| Formula | System | Functional | Remark | Interlayer gap d between layers 1 and 2 from the bottom, measured between facing atomic planes [Å] | Interlayer gap d between layers 2 and 3 from the bottom, measured between facing atomic planes [Å] | Interlayer gap d between layers 3 and 4 from the bottom, measured between facing atomic planes [Å] | Interlayer gap d between layers 4 and 5 from the bottom, measured between facing atomic planes [Å] |
|---|---|---|---|---|---|---|---|
| a 5-layer stack of InSe in AbbA BccB AbbA CaaC AbbA stacking | sites lettered from the bottom, anions in capitals | rev-vdW-DF2 | not checked against measurements; sensitive to the choice of valence shells | 3.010 | 3.007 | 3.008 | 3.012 |